First-principles data

## ScOI (scandium oxyiodide) (C2/m, monoclinic), two-dimensional crystal, 1 layer
vdW-DF3-opt2 results
EA: 3.94 eV

## Ba2MgAs2(100) (Cmc21, orthorhombic), 9.1 Å film
HSE results
EA: 2.49 eV

## ordered MoS0.5Se0.5Te (C2/m, monoclinic), two-dimensional crystal, 1 layer
DFT-LDA results
remark: doubtful
EA: 4.50 eV

## MgCd2O3(010) (Cc, monoclinic), 10.4 Å film
GGA-PBEsol results
EA: 4.64 eV

## half-Heusler lithium zinc arsenide(110), 16.6 Å film
r2SCAN+D3(BJ) results
EA: 2.78 eV

## Pt3Sn2SeS9 (Cm, monoclinic), two-dimensional crystal, 1 layer
optB88-vdW results
remark: doubtful
EA: 4.90 eV

## BeTl2SiTe4 (I-42m), (100) surface, 8.3 Å film
r²SCAN results
EA: 4.78 eV

## Sn2PtSe6 (P-31m, trigonal), two-dimensional crystal, 2 layers
vdW-DF2 results
EA: 4.99 eV